Simulation summary

formula & space group & theory & result \\
\hline
Sr2YWO6 & C2/m & r2SCAN+U & W-site Vzz 9.68 ×10²¹ V/m²; EFG asymmetry parameter η at the W site 0.37 \\
BiMgAuTe3 & P21/m & r2SCAN+rVV10 & Bi-site Vzz -37.2 ×10²¹ V/m²; EFG asymmetry parameter η at the Bi site 0.10; absolute value of eQV_zz/h at the bismuth nucleus 380 MHz; position of the highest-frequency peak in the bismuth NQR spectrum 63.3 MHz; Mg-site Vzz -2.09 ×10²¹ V/m²; EFG asymmetry parameter η at the Mg site 0.06 \\
TaFeB3 & Cmcm & r²SCAN & Ta-site Vzz 10.4 ×10²¹ V/m²; EFG asymmetry parameter η at the Ta site 0.88; absolute value of eQV_zz/h at the tantalum nucleus 799 MHz; position of the highest-frequency peak in the tantalum NQR spectrum 157 MHz; Fe-site Vzz -5.22 ×10²¹ V/m²; EFG asymmetry parameter η at the Fe site 0.54 \\
barium manganese carbonate & R-3 & r2SCAN+U & Ba-site Vzz 2.12 ×10²¹ V/m²; EFG asymmetry parameter η at the Ba site 0.00; absolute value of eQV_zz/h at the barium nucleus 12.1 MHz; position of the highest-frequency peak in the barium NQR spectrum 6.04 MHz; Mn-site Vzz -0.18 ×10²¹ V/m²; EFG asymmetry parameter η at the Mn site 0.09 \\
Mg4PdZn2 & R-3m & r²SCAN & Pd-site Vzz 1.30 ×10²¹ V/m²; EFG asymmetry parameter η at the Pd site 0.00; absolute value of eQV_zz/h at the palladium nucleus 20.7 MHz; position of the highest-frequency peak in the palladium NQR spectrum 6.20 MHz; Zn-site Vzz -0.40 ×10²¹ V/m²; EFG asymmetry parameter η at the Zn site 0.00 \\
Pb2MnI6 & P-31m & r2SCAN+U+rVV10 & I-site Vzz 4.83 ×10²¹ V/m²; EFG asymmetry parameter η at the I site 0.48; absolute value of eQV_zz/h at the iodine nucleus 80.4 MHz; position of the highest-frequency peak in the iodine NQR spectrum 23.2 MHz \\
C12H8Br2O & Ccc2 & r2SCAN+rVV10 & O-site Vzz 17.6 ×10²¹ V/m²; EFG asymmetry parameter η at the O site 0.65; absolute value of eQV_zz/h at the oxygen nucleus 10.9 MHz; position of the highest-frequency peak in the oxygen NQR spectrum 3.05 MHz; Br-site Vzz 75.5 ×10²¹ V/m²; EFG asymmetry parameter η at the Br site 0.08 \\
CaLa2Ag9 & R-3m & r²SCAN & Ca-site Vzz 1.97 ×10²¹ V/m²; EFG asymmetry parameter η at the Ca site 0.00; absolute value of eQV_zz/h at the calcium nucleus 1.95 MHz; position of the highest-frequency peak in the calcium NQR spectrum 0.417 MHz; La-site Vzz -4.79 ×10²¹ V/m²; EFG asymmetry parameter η at the La site 0.00 \\
La2Ni3As4 & P-4m2 & r²SCAN & La-site Vzz -0.55 ×10²¹ V/m²; EFG asymmetry parameter η at the La site 0.78; absolute value of eQV_zz/h at the lanthanum nucleus 2.75 MHz; position of the highest-frequency peak in the lanthanum NQR spectrum 0.550 MHz \\
ordered Cs0.5Rb0.125K0.375Br & R-3m & r2SCAN+rVV10 & Rb-site Vzz 1.62 ×10²¹ V/m²; EFG asymmetry parameter η at the Rb site 0.00; absolute value of eQV_zz/h at the rubidium nucleus 5.23 MHz; position of the highest-frequency peak in the rubidium NQR spectrum 2.62 MHz; K-site Vzz 0.49 ×10²¹ V/m²; EFG asymmetry parameter η at the K site 0.37 \\
BiGaAl2O6 & C2/c & r²SCAN & Bi-site Vzz 30.0 ×10²¹ V/m²; EFG asymmetry parameter η at the Bi site 0.01; absolute value of eQV_zz/h at the bismuth nucleus 306 MHz; position of the highest-frequency peak in the bismuth NQR spectrum 51.0 MHz; Ga-site Vzz -10.9 ×10²¹ V/m²; EFG asymmetry parameter η at the Ga site 0.64 \\
HfTiPdAg & P4mm & r²SCAN & Ag-site Vzz -6.42 ×10²¹ V/m²; EFG asymmetry parameter η at the Ag site 0.00 \\
RbY(SeO3)Cl2 & P-1 & r²SCAN & Se-site Vzz -35.7 ×10²¹ V/m²; EFG asymmetry parameter η at the Se site 0.14 \\
La2Ir4Sn3Ge & P-4m2 & r²SCAN & La-site Vzz 4.02 ×10²¹ V/m²; EFG asymmetry parameter η at the La site 0.17; absolute value of eQV_zz/h at the lanthanum nucleus 20.0 MHz; position of the highest-frequency peak in the lanthanum NQR spectrum 4.27 MHz; Ge-site Vzz -4.23 ×10²¹ V/m²; EFG asymmetry parameter η at the Ge site 0.00 \\
Ti4FeSi & P4/mcc & r²SCAN & Si-site Vzz 3.76 ×10²¹ V/m²; EFG asymmetry parameter η at the Si site 0.00 \\
BaZnSb2 & I4/mmm & r2SCAN+rVV10 & Zn-site Vzz -1.33 ×10²¹ V/m²; EFG asymmetry parameter η at the Zn site 0.00; absolute value of eQV_zz/h at the zinc nucleus 3.91 MHz; position of the highest-frequency peak in the zinc NQR spectrum 1.17 MHz \\
LiUNbO6 & P21/c & r²SCAN & Nb-site Vzz 8.26 ×10²¹ V/m²; EFG asymmetry parameter η at the Nb site 0.79; absolute value of eQV_zz/h at the niobium nucleus 63.9 MHz; position of the highest-frequency peak in the niobium NQR spectrum 10.1 MHz \\
LiGaUBr6 & P-31c & r2SCAN+U & Li-site Vzz 0.015 ×10²¹ V/m²; EFG asymmetry parameter η at the Li site 0.58; absolute value of eQV_zz/h at the lithium nucleus 0.015 MHz; position of the highest-frequency peak in the lithium NQR spectrum 0.008 MHz; Ga-site Vzz -0.64 ×10²¹ V/m²; EFG asymmetry parameter η at the Ga site 0.35 \\
ScSe2 & C2/m & r²SCAN & Sc-site Vzz 1.45 ×10²¹ V/m²; EFG asymmetry parameter η at the Sc site 0.18; absolute value of eQV_zz/h at the scandium nucleus 7.73 MHz; position of the highest-frequency peak in the scandium NQR spectrum 1.65 MHz \\
FrFeF6 & R-3m & r2SCAN+U & Fr-site Vzz -1.28 ×10²¹ V/m²; EFG asymmetry parameter η at the Fr site 0.00; Fe-site Vzz -0.146 ×10²¹ V/m²; EFG asymmetry parameter η at the Fe site 0.00; F-site Vzz 19.7 ×10²¹ V/m²; EFG asymmetry parameter η at the F site 0.04 \\
BaNi2Sb2 & P21/m & r²SCAN & Ba-site Vzz 2.07 ×10²¹ V/m²; EFG asymmetry parameter η at the Ba site 0.03; absolute value of eQV_zz/h at the barium nucleus 11.8 MHz; position of the highest-frequency peak in the barium NQR spectrum 5.92 MHz \\
Ti3NbIr & P-1 & r²SCAN & Nb-site Vzz -5.19 ×10²¹ V/m²; EFG asymmetry parameter η at the Nb site 0.56; absolute value of eQV_zz/h at the niobium nucleus 40.1 MHz; position of the highest-frequency peak in the niobium NQR spectrum 6.52 MHz \\
La4Co2In5 & P2/m & r²SCAN & Co-site Vzz 4.11 ×10²¹ V/m²; EFG asymmetry parameter η at the Co site 0.71; absolute value of eQV_zz/h at the cobalt nucleus 41.7 MHz; position of the highest-frequency peak in the cobalt NQR spectrum 8.46 MHz \\
TlSrBr2Cl & Cmcm & r2SCAN+rVV10 & Tl-site Vzz -0.60 ×10²¹ V/m²; EFG asymmetry parameter η at the Tl site 0.09; Sr-site Vzz -2.36 ×10²¹ V/m²; EFG asymmetry parameter η at the Sr site 0.99; absolute value of eQV_zz/h at the strontium nucleus 17.4 MHz; position of the highest-frequency peak in the strontium NQR spectrum 2.66 MHz \\
Sc3Hf4TiN8 & R-3m & r²SCAN & Sc-site Vzz 0.11 ×10²¹ V/m²; EFG asymmetry parameter η at the Sc site 0.53; absolute value of eQV_zz/h at the scandium nucleus 0.592 MHz; position of the highest-frequency peak in the scandium NQR spectrum 0.123 MHz; Ti-site Vzz 0.40 ×10²¹ V/m²; EFG asymmetry parameter η at the Ti site 0.00 \\
KNa2AgBr4 & Cmcm & r2SCAN+rVV10 & K-site Vzz -0.58 ×10²¹ V/m²; EFG asymmetry parameter η at the K site 0.29; absolute value of eQV_zz/h at the potassium nucleus 0.847 MHz; position of the highest-frequency peak in the potassium NQR spectrum 0.429 MHz; Na-site Vzz 0.42 ×10²¹ V/m²; EFG asymmetry parameter η at the Na site 0.30 \\
CuPdSe & C2/m & r²SCAN & Cu-site Vzz -3.10 ×10²¹ V/m²; EFG asymmetry parameter η at the Cu site 0.59; absolute value of eQV_zz/h at the copper nucleus 16.5 MHz; position of the highest-frequency peak in the copper NQR spectrum 8.72 MHz; Se-site Vzz 6.08 ×10²¹ V/m²; EFG asymmetry parameter η at the Se site 0.50 \\
Ba2Au3P & Pmm2 & r²SCAN & P-site Vzz -7.97 ×10²¹ V/m²; EFG asymmetry parameter η at the P site 0.09 \\
MgRhPt2 & P4/mmm & r²SCAN & Mg-site Vzz 0.11 ×10²¹ V/m²; EFG asymmetry parameter η at the Mg site 0.00; absolute value of eQV_zz/h at the magnesium nucleus 0.530 MHz; position of the highest-frequency peak in the magnesium NQR spectrum 0.159 MHz; Rh-site Vzz -2.72 ×10²¹ V/m²; EFG asymmetry parameter η at the Rh site 0.00 \\
MgScVS4 & Imma & r²SCAN & Mg-site Vzz -0.38 ×10²¹ V/m²; EFG asymmetry parameter η at the Mg site 0.25; absolute value of eQV_zz/h at the magnesium nucleus 1.85 MHz; position of the highest-frequency peak in the magnesium NQR spectrum 0.549 MHz; Sc-site Vzz 0.45 ×10²¹ V/m²; EFG asymmetry parameter η at the Sc site 0.45 \\
SrAu6Ge4 & I-42m & r²SCAN & Sr-site Vzz 6.98 ×10²¹ V/m²; EFG asymmetry parameter η at the Sr site 0.00; absolute value of eQV_zz/h at the strontium nucleus 51.4 MHz; position of the highest-frequency peak in the strontium NQR spectrum 8.57 MHz; Ge-site Vzz 5.36 ×10²¹ V/m²; EFG asymmetry parameter η at the Ge site 0.93 \\
chalcopyrite cadmium tin diarsenide & I-42d & r2SCAN+rVV10 & Cd-site Vzz 1.84 ×10²¹ V/m²; EFG asymmetry parameter η at the Cd site 0.00; Sn-site Vzz 0.05 ×10²¹ V/m²; EFG asymmetry parameter η at the Sn site 0.00; As-site Vzz -14.9 ×10²¹ V/m²; EFG asymmetry parameter η at the As site 0.71 \\